Simulation summary

crystal & case & functional & remark & result \\
\hline
adsorbed CCCHCHO on Ir(100) & - & r2SCAN+rVV10//rev-vdW-DF2 & the same calculation in rev-vdW-DF2 missed its lab check & formation energy E$_{f}$ with respect to gaseous CH$_{4}$, H$_{2}$O and H$_{2}$ 4.56 eV \\
adsorbed CHCO on Rh(100) & - & rev-vdW-DF2 & this method missed its lab check & formation energy E$_{f}$ with respect to gaseous CH$_{4}$, H$_{2}$O and H$_{2}$ 2.15 eV \\
Ni(cyclo[C(CHCH3)CHCHCHCH]) adsorbed on Ni/Si-terminated NiSi(010) (axes b < a < c) & - & optB88-vdW//rev-vdW-DF2 & the same calculation in rev-vdW-DF2 missed its lab check; a bond is so stretched that an adsorbate may be little more than its pieces & formation energy (reference species: Ni(s), CH$_{4}$(g), H$_{2}$(g)) 5.17 eV \\
MoBr$_{2}$ adsorbate on the silicon-terminated (110) face of Mo$_{3}$Si already covered by 17.7 additional silicon atoms per square nanometer & in-plane cell area 1.35 nm² & RPBE//rev-vdW-DF2 & the same calculation in rev-vdW-DF2 missed its lab check on clean surfaces; the surface itself rearranges; the search may have missed a lower arrangement of the layer & formation energy (reference species: Mo(s), HBr(g), H$_{2}$(g)) -1.58 eV; shift in adsorption energy vs. the clean surface (positive if weaker) 0.08 eV \\
N_O defect near the interface between amorphous Al$_{2}$O$_{3}$ and the amorphous InGa$_{3}$Zn$_{2}$O$_{8}$ beneath it & 0.7 Å into the amorphous Al2O3 from interface 1, at a site bonded to 3 Al, Fermi level at the VBM of amorphous InGa3Zn2O8, against N2 molecules and O2 molecules & HISS & one site in one model; includes a wider rearrangement of the stack; its depth differs with its charge; not checked against measurements & defect formation energy E$_{f}$ for q = +3 -0.05 eV \\
V_Ge center in the near-interface region of SiO$_{2}$-on-Si$_{0.5}$Ge$_{0.5}$(001) with Si$_{0.5}$Ge$_{0.5}$ strained in plane to Si & interface 1, 6.4 Å into the Si$_{0.5}$Ge$_{0.5}$, site coordinated by 2 Ge and 2 Si, Fermi level at the valence-band maximum of Si$_{0.5}$Ge$_{0.5}$, relative to Ge & r²SCAN & one site in one model; a nearby site is lower; a lower state of another sort isn't counted; not checked against measurements & defect formation energy E$_{f}$ for q = +1 3.73 eV; defect formation energy E$_{f}$ for q = 0 3.28 eV; defect formation energy E$_{f}$ for q = -1 3.25 eV; defect formation energy E$_{f}$ for q = -2 3.57 eV \\
V_O near the a-HfO$_{2}$/1L-WS$_{2}$ interface & in a-HfO$_{2}$, 4.3 Å from interface 2, site bonded to 4 Hf, E$_{F}$ at the monolayer WS$_{2}$ VBM, referenced to molecular O$_{2}$ & r2SCAN+rVV10 & one site in one model; not checked against measurements & defect formation energy E$_{f}$ for q = +1 3.70 eV; defect formation energy E$_{f}$ for q = 0 5.97 eV \\
one H₂O added to a-Ga-Zn-O (Ga:Zn = 5:1), either as a molecule or as 2 OH & at a site beside a void where it rests at charge 0 as a whole molecule, with O bonded to Ga at 2.14 Å, Fermi level at the conduction band minimum, against water vapour & HSE06 (relaxed in HSE06) & a learned potential made the glass; not checked against measurements, and a related check on crystals missed; without dispersion; one site in one model & E^f (q = 0) -0.10 eV \\
AlH(Me-amd) adsorbed on Al/Cu-terminated θ-CuAl2(101) & Me-amd: N,N'-dimethylacetamidinate & r2SCAN+rVV10//rev-vdW-DF2 & the same calculation in rev-vdW-DF2 missed its lab check & formation energy relative to Al(s), CH$_{4}$(g), NH$_{3}$(g) and H$_{2}$(g) 2.95 eV \\
Al(CH$_{3}$CH(CH$_{2}$)CH$_{3}$)F/NiAl(100) (Al termination) & - & optB88-vdW//rev-vdW-DF2 & the same calculation in rev-vdW-DF2 missed its lab check & formation energy relative to Al(s), CH$_{4}$(g), HF(g) and H$_{2}$(g) -0.80 eV \\
H_i near the interfaces of the ZrO$_{2}$/SiO$_{2}$/Si(001) stack & 0.7 Å into the amorphous SiO2 from interface 2, the first interface of SiO2 with ZrO2, bonded to 1 O at charge +1, bonded to 1 Si at charge -1, Fermi level at the VBM of Si, against H2 molecules & r²SCAN & one site in one model; includes a wider rearrangement of the stack; its depth differs with its charge; not checked against measurements & defect formation energy E$_{f}$ for q = -1 0.01 eV \\
NH$_{2}$NH on I/Mo(321) at an I precoverage of 5.4 atoms/nm² & in-plane cell area 1.11 nm² & RPBE//rev-vdW-DF2 & the same calculation in rev-vdW-DF2 missed its lab check on clean surfaces; the layer rearranges into a higher form than its reference, and a lower one may exist & formation energy with NH$_{3}$(g) and H$_{2}$(g) as reference states 1.65 eV; shift in adsorption energy vs. the clean surface (positive if weaker) 1.11 eV \\